First-principles data

1. F-terminated m-HfO2(-111) (18.3 F nm⁻²), reaction Hf(acac)2* + F* + Sn(acac)2(g) → Hf(acac)3* + SnF(acac)(g) at a top Hf atom (originally bonded to 6 F; already out on the surface, 6.3 Å from its lattice site), restructured surface, 1.31 nm² supercell: RPBE//r²SCAN+rVV10 (remark: not checked against measurements; crowded by its periodic images; the surface has many rebuilt forms, and lower ones may exist; the surface is metastable, as it has a lower form) ΔE_rxn for the ligand-uptake step 0.42 eV